Simulation summary

Calculations on rhombohedral Ge2 Sb1 Ta1 [R3m, rhombohedral] with MACE-MPA-0 (machine-learned potential) (remark: doubtful: it relaxed to a cell whose proportions differ from the given one's by over 8%) yield a K0 of 57 GPa. With PET-MAD-S 1.6 (machine-learned potential), we obtain for InAlPAs [Pmm2] a K0 of 67 GPa.